According to DFT (PBE), GeSiV₂Zr₂ (space group P4mm) (remark: doubtful: it includes the strain energy of another functional's geometry) has a formation energy of -0.71 eV atom⁻¹.
At the DFT-LDA level, Al₂CoO₄ spinel (remark: not the ground state) shows a wavenumber of the lowest-lying optical phonon at the Brillouin zone centre (negative if imaginary) of 198.3 cm-1.
According to vdW-DF, yttrium niobium oxide (YNbO₄) (space group P4̄m2) has a direction-averaged hole mass mh (harmonic mean) of 1.423 m_e.
According to DFT (PBEsol), cubic O₃RuSr (space group Pm3̄m) has a density of states N(E) averaged over approximately EF ± 0.2 eV of 0.597 states/eV per atom and a DOS spin polarization near EF of 8.81 %.
According to DFT (PBE), Al2NP (space group P3m1) (-3% biaxial strain in the (0001) plane) has an energy relative to the unstrained structure of 19.54 meV/atom and a mean in-plane stress σ∥ (positive = tensile) of -7.272 GPa.
At the PBE+D3(BJ) level, CuAlAsI (space group R3m) shows a formation energy of -0.02 eV atom⁻¹.
According to RPBE, Tl2Na3Ag3Se4 (space group Cm) (remark: doubtful) has a direction-averaged hole mass mh (harmonic mean) of 0.870 m_e.
According to DFT (PBEsol), an ultrathin sheet of BiInSb₂Te₆ (under an in-plane biaxial strain of +2.4%) has an energy relative to the unstrained structure of 7.129 meV/atom and a mean normal membrane stress (tension positive) of 1.593 N/m.
According to CHGNet 0.3.0 (machine-learned potential), Be₁₂Pt intermetallic (space group I4/mmm) (+2.25% [001] uniaxial strain) has an energy relative to the unstrained structure of 1.593 meV/atom and a σ (uniaxial, tension positive) of 2.664 GPa.
At the DFT (r2SCAN) level, NiNb2O6 (space group P-1) (on the lattice of NiV2O6) shows a magnetization M of 0.22 Bohr magnetons per atom.
At the PET-OMat-S (machine-learned potential) level, C₅GeSi₄ (space group I4̄m2) shows a bulk modulus of 198 GPa.
At the DFT (r2SCAN) level, GeO₆SiSn (space group P2) shows an electron effective mass of 0.50 m_e.
At the rev-vdW-DF2 level, WVSe2Te2 (space group P-6m2) (spins alternating (0001) planes) shows a V/N of 22.5 Å^3/atom.
According to DFT (r2SCAN), CFKO₃Sr (space group P6̄m2) (+0.75% [0001] uniaxial strain) (remark: without LO-TO splitting) has a highest-frequency Γ mode without LO–TO splitting of 1441 cm-1.
At the AM05 level, HfO₂PbS (space group P4/mmm) shows an electron effective mass of 0.17 m_e.
At the DFT (PBE) level, Ge₇Si₂Sn (space group R3m) shows a formation energy of 0.05 eV atom⁻¹.
At the rVV10 level, SnPtS4 (space group P-3m1) (+1.5% biaxial strain in the (0001) plane) shows an electron effective mass of 0.39 m_e.
At the DFT (r2SCAN) level, lead zirconium tin oxide (Pb₂ZrSnO₆) (space group Pmm2) shows a ΔE vs. Imm2 order of 8.482 meV/atom.
According to GFN1-xTB (tight binding), Mo₄S₅Se₃ (space group P3m1) (ε_biax = +1% in the (0001) plane) (remark: doubtful: it relaxed to a cell whose proportions differ from the given one's by over 8%) has a V/N of 19.1 Å^3/atom.
At the DFT (PBEsol) level, a sheet of VS2 (on the lattice of WS2) shows an average nearest-neighbor distance of 2.344 Å, a distance between the outermost atomic planes of 2.964 Å and a ⟨dNN⟩ (V site, 6-fold coordination) of 2.344 Å.
According to PBE+D3(BJ), 2H-GaS ((0001) in-plane biaxial strain of +2%, no out-of-plane cell relaxation) has a mean in-plane stress σ∥ (positive = tensile) of 2.554 GPa.
According to vdW-DF-cx+U, CdZnTe2 (space group R3m) has a V/N of 31.1 Å^3/atom.
At the DFT (PBE) level, Sn2BiTaO6 (space group Pmm2) shows a theoretical lowest direct band-gap energy E_dir of 1.944 eV.
According to DFT (PBE), an ultrathin sheet of Bi₂In₃Sb₂ScTe₁₂ (under an in-plane biaxial strain of +3%) has an energy relative to the unstrained structure of 11.26 meV/atom and a mean normal membrane stress (tension positive) of 1.718 N/m.